Simulation summary

fluorite-type CoSi2 [Fm-3m], (111) surface, film 18.6 angstroms in thickness
functional: GGA-PBE
mean distance to the nearest neighbour: 2.311 Å
distance between the film's outermost nuclei: 16.88 Å
shortest distance between two atoms: 2.292 Å

211 MAX phase Nb2AlC, neutral niobium interstitial (Nb_{i}), 32-atom cell, chemical potentials of the pure elements
functional: PET-MAD-S 1.6 (machine-learned potential)
formation energy: 2.72 eV

Ga6P5As [P3m1], neutral P vacancy (site 2 of 5), 36-atom cell
functional: GGA-PBE
mean outward shift of the defect site's first shell of neighbours: -0.189 Å
largest shift of a host atom: 0.248 Å

monoclinic Au1 Ni2 [C2/m], (100) surface, film 6.5 angstroms in thickness
functional: MACE-MPA-0 (machine-learned potential)
surface energy: 0.96 J/m²

hexagonal C1 Ta1 [P6_3mc], neutral carbon interstitial (C_{i}), 32-atom supercell, Ta-rich conditions
functional: GGA-PBEsol
formation energy: 1.89 eV

fcc In, neutral interstitial hydrogen atom (H_{i}), supercell size: 27 atoms
functional: GGA-PBE
largest shift of a host atom: 0.124 Å

monoclinic Al6 Co2 Rh1 Ru3 [P2/m], (100) surface, film 12.4 angstroms in thickness
functional: GGA-PBEsol
surface energy: 2.56 J/m²

trigonal Cd1 O2 Zn1 [P3m1]
functional: GGA-PBEsol
lattice constant a: 3.384 Å
lattice constant c: 11.25 Å